formula  space group  system  experiment  theory  remark  result
Cd3Zn2S3Se2  R3m  (11-20) surface, 4.1 Å film  -  SCAN  -  electron affinity χ 3.58 eV
YSi2  P6/mmm  Ge substituting for Si, 25% Ge  -  RPBE  -  density of electronic states g(E) within roughly 0.4 eV on either side of the Fermi level 0.491 states/eV per atom
SiO2  P21  (100) surface, 13.1 Å film  SiO2 (amorphous): ionisation energy 9.4 eV  DFT-PBE  -  ionization energy 6.54 eV
hexagonal ZnSe  -  -  band gap 2.79 eV (wurtzite, 300 K, direct, light polarized normal to c, photoconductivity)  DFT (LDA)  -  calculated band gap E_g 1.19 eV
Cd₄Hg₄Te₇Se  P3m1  -  -  DFT-PBEsol  -  formation energy from the elements -0.26 eV/atom
half-Heusler LuNiSb  F4̄3m  neutral vacancy on the Sb sublattice (V(Sb)), 24-atom cell, from the pure elements  -  PET-OMat-S (machine-learned potential)  -  defect formation enthalpy ΔH_f 4.49 eV
Hf₃MoC₄  R3̄m  -  -  DFT-PBE  -  density of electronic states g(E) within roughly 0.4 eV on either side of the Fermi level 0.234 states/eV per atom
Ta₃Mo₂  Fmmm  (010)-oriented surface, 6.9 Å film  -  MACE-MPA-0 (machine-learned potential)  -  surface formation energy 2.54 J m⁻²
MgZr2TiBi2  Immm  -  -  DFT-PBE  -  formation energy from the elements -0.17 eV/atom
Hf₂TiS₆  C2/m  free-standing 2D crystal, 2 layers  -  DFT (LDA)  -  electron affinity χ 5.85 eV
PdTe₂  P3̄m1  -  -  LAK  -  density of electronic states g(E) within roughly 0.4 eV on either side of the Fermi level 0.405 states/eV per atom
AlB2-type TiB2  P6/mmm  (11-20) surface, 7.5 Å film  -  DFT-r2SCAN  -  density of electronic states g(E) within roughly 0.2 eV on either side of the Fermi level 0.407 states/eV per atom
SnSi₂Ge₃  P3m1  (112̄0)-oriented surface, 4.1 Å film, hydrogen-capped  -  DFT-PBE  -  ionization energy 5.02 eV
PbSn₄Se₅  I4/mmm  (110)-oriented surface, 12.0 Å film  -  rVV10  -  ionization energy 4.15 eV
Si₈CGe₇  Amm2  As substitutional on Ge (As(Ge)) (site 2 of 4), 7.14% As  -  DFT-r2SCAN  -  density of electronic states g(E) within roughly 0.4 eV on either side of the Fermi level 0.071 states/eV per atom
In₂PAs  R3m  (112̄0)-oriented surface, 4.2 Å film  -  DFT-PBEsol  -  electron affinity χ 3.64 eV
Li₂BiNbO₆  R3̄  (112̄0)-oriented surface, 10.5 Å film  -  HSE06@PBE  -  electron affinity χ 6.16 eV
epsilon-InSe  P6̄m2  free-standing 2D crystal, 3 layers  -  PBE+D3(BJ)  -  hole effective mass (harmonic mean over directions) 1.547 m_e
KLaTi₂O₆  P4/mmm  Cl substitutional on O (Cl(O)) (site 3 of 3), 8.33% Cl  -  DFT-PBEsol  -  unit-cell parameter a 3.912 Å; c 8.158 Å; mean dopant-site bond length (CN = 2) 2.364 Å; ΔV/V (per-atom volumes) 5.647 %
Mo₂SSe₂Te  P3m1  I substitutional on Te (I(Te)), under +1.5% of biaxial strain in the (0001) plane, 1 in 4  -  r2SCAN+rVV10  -  calculated HOMO-LUMO gap 0.000 eV
MnFePtNi₅  P4/mmm  Li substitutional on Ni (Li(Ni)) (next to 4 Mn and 8 Ni), 10% Li  -  DFT-PBEsol  -  density of electronic states g(E) within roughly 0.4 eV on either side of the Fermi level 0.845 states/eV per atom; spin polarisation near the Fermi level -18.28 %; total spin moment m_s of the cell 18.25 Bohr magnetons; largest atomic spin magnetic moment 3.321 Bohr magnetons
VTiCN  R3m  -  -  DFT-PBEsol  -  density of electronic states g(E) within roughly 0.4 eV on either side of the Fermi level 0.426 states/eV per atom
Mg₄Cd₄S₄TeSe₃  Imm2  -  -  PET-OMAD-S (machine-learned potential)  -  polycrystalline shear modulus in the Voigt-Reuss-Hill approximation 14.73 GPa; Hill-averaged Young's modulus 40.27 GPa; highest phonon frequency at q = 0 for the cell used in the calculation 333.1 1/cm; energy relative to the composition-weighted average of MgCdSSe and MgCdSTe in their Pmm2 forms 5.555 meV/atom
CuPt-ordered Ga₂PAs  -  (112̄0)-oriented surface, 7.8 Å film  -  DFT-r2SCAN  doubtful: it includes the strain energy of another functional's geometry  surface formation energy 0.78 J m⁻²